Simulation summary

compound & space group & method & bulk modulus [GPa] \\
\hline
tetragonal ordered Hg$_{0.6}$Zn$_{0.4}$Te & I$\bar{4}$m2 & LDA & 49 \\